First-principles data

We ran HISS on SnZr3 [Pm-3m] and found that its wavenumber of the lowest-lying optical phonon at the Brillouin zone centre (negative if imaginary) is 147.0 1/cm.

We ran HSE on Cu4Si [I4/m] (+2.25% strain along the [001] axis, no transverse cell relaxation) and found that its wavenumber of the lowest-lying optical phonon at the Brillouin zone centre (negative if imaginary) is 112.9 1/cm.

We ran GGA-PBEsol on Sr2N2Cl [C2/c] and found that its wavenumber of the lowest-lying optical phonon at the Brillouin zone centre (negative if imaginary) is 80.27 1/cm.

When Cd6S2Se3Te [P3m1] is calculated with PET-OMat-S (machine-learned potential), the wavenumber of the lowest-lying optical phonon at the Brillouin zone centre (negative if imaginary) is 19.94 1/cm, the directionally averaged lattice thermal conductivity κ_L at 300 K is 3.769 W m⁻¹ K⁻¹, the in-plane (⊥ c) lattice thermal conductivity at 300 K is 3.765 W m⁻¹ K⁻¹, the phonon thermal conductivity along the c-axis at 300 K is 3.777 W m⁻¹ K⁻¹ and the average lattice thermal conductivity of the isotopically pure crystal at 300 K is 3.824 W m⁻¹ K⁻¹.

When CoO6Sn2Zn [R3] is calculated with r²SCAN, the wavenumber of the lowest-lying optical phonon at the Brillouin zone centre (negative if imaginary) is 125.2 1/cm.

We ran PET-OMat-S (machine-learned potential) on Be3Cd3S2Se4 [P3m1] and found that its wavenumber of the lowest-lying optical phonon at the Brillouin zone centre (negative if imaginary) is 27.99 1/cm.

When K2Ba2AsP [P-4m2] is calculated with PET-OMat-S (machine-learned potential), the wavenumber of the lowest-lying optical phonon at the Brillouin zone centre (negative if imaginary) is 47.69 1/cm.

We ran HSE on TaW2Mo [C2/m] and found that its wavenumber of the lowest-lying optical phonon at the Brillouin zone centre (negative if imaginary) is 134.2 1/cm.

We ran GGA-PBEsol on Cs2Cu2Cl2IBr [Amm2] (+4.5% uniaxial strain along [001], other dimensions held) and found that its wavenumber of the lowest-lying optical phonon at the Brillouin zone centre (negative if imaginary) is 34.22 1/cm.

When AgB2CuS4 [I-4] (-1.2% isotropic strain within the (100) plane) is calculated with HSE, the wavenumber of the lowest-lying optical phonon at the Brillouin zone centre (negative if imaginary) is 62.86 1/cm.

We ran GGA-PBEsol on AuSn [Pnma] and found that its wavenumber of the lowest-lying optical phonon at the Brillouin zone centre (negative if imaginary) is 42.76 1/cm.

We ran GGA-PBEsol on B2SSbZr4 [P-6m2] and found that its wavenumber of the lowest-lying optical phonon at the Brillouin zone centre (negative if imaginary) is 88.78 1/cm and its electron-phonon coupling strength λ is 0.258.